Computed values

DFT (PBEsol) gives Al2O3 [#160] (+0.75% biaxial strain in the (0001) plane) an energy relative to the unstrained structure of 1.732 meV per atom and an average in-plane stress (tensile positive) of 3.979 GPa. MACE-MPA-0 (machine-learned potential) predicts that ZrNb2CN2 [#164] has an atomic volume of 11.6 A^3/atom. DFT (PBE) predicts that Ba2HfPbO6 [#123] (+3% biaxial strain in the (001) plane) has an a-axis length of 4.399 Å, a c lattice constant of 8.395 Å, a mass per unit volume of 7.730 g/cm³, an average distance from each atom to its closest neighbor of 2.313 Å, a minimum first-shell distance around Ba of 3.028 Å and a d_max from Ba to its first coordination shell of 3.111 Å. PET-OMAD-S (machine-learned potential) gives Cd5HgS2Se4 [P3m1] (+0.8% biaxial strain in the (0001) plane) an atomic volume of 27.3 A^3/atom. rVV10 predicts that PbMnCl6 [Pmma] has a total magnetic moment per atom of 0.48 μ_B/atom. PBE+D3(BJ) gives Hf2Pt2SSe7 [P3m1] an a-axis length of 3.704 Å, a c lattice constant of 22.39 Å, a mass per unit volume of 8.313 g/cm³, an average distance from each atom to its closest neighbor of 2.570 Å, a minimum first-shell distance around Se of 2.509 Å and a d_max from Se to its first coordination shell of 2.680 Å. DFT-LDA gives Al3PAs2 [#44] (-1% uniaxial strain along [010]) (remark: doubtful) an electron effective mass m* of 0.34 m_e. DFT (PBEsol) predicts that SnSi5C6 [P3m1] has an E_f of -0.01 eV/atom. MACE-MPA-0 (machine-learned potential) predicts that Li2MnMo3O8 [#186] (remark: doubtful: it relaxed to a cell whose proportions differ from the given one's by over 8%) has a lowest zone-center optical phonon frequency (negative if imaginary) of 42.25 1/cm. WC predicts that infinite-layer CaFeO2 [#123] has a DOS within ~0.2 eV of EF of 0.421 states/eV per atom, a mean magnitude of the group velocity on the Fermi surface of 3.746 10⁵ m/s, a spin polarization around the Fermi energy of -61.94 %, a GH of 82.51 GPa, a Young's modulus E in the Hill approximation of 202.4 GPa and a stiffness matrix element C11 of 296.0 GPa. optB88-vdW gives Sr3ZrTi2O9 [#164] (+1.5% shear strain between [11-20] and [0001]) a harmonic average of the effective mass of holes over crystal directions of 1.203 m_e. GFN1-xTB (tight binding) predicts that beta-Ga2O3 [C2/m] (+4.5% uniaxial strain along [100]) has an energy relative to the unstrained structure of 6.284 meV per atom and a σ (uniaxial, tension positive) of 3.640 GPa. DFT (PBEsol) predicts that CoAl [Pm-3m] (on the lattice of IrAl) has a DOS within ~0.2 eV of EF of 0.600 states/eV per atom, a mean magnitude of the group velocity on the Fermi surface of 2.660 10⁵ m/s and a largest local magnetic moment (spin contribution) of 0.000 μ_B. DFT (PBE) gives K5Cl4I [#123] a K0 of 13 GPa. MACE-MPA-0+D3(BJ) (machine-learned potential) predicts that LiNaIn2Se4 [#82] has an atomic volume of 27.8 A^3/atom. LAK gives Ge7C [#215] a DOS within ~0.2 eV of EF of 0.053 states/eV per atom.